DFT results

Electron self-trapping in Ba3AlF9 in No. 62 was studied in DFT-r2SCAN, where its trapping energy equals 0.82 eV, its level below conduction band equals 2.71 eV, its distortion energy equals 1.89 eV and its hopping barrier equals 0.57 eV.
Within DFT-r2SCAN, Y4Rh3Zn(011) in No. 47 (terminated by a half layer of YZn over YRh) is found to have a work function of 3.23 eV.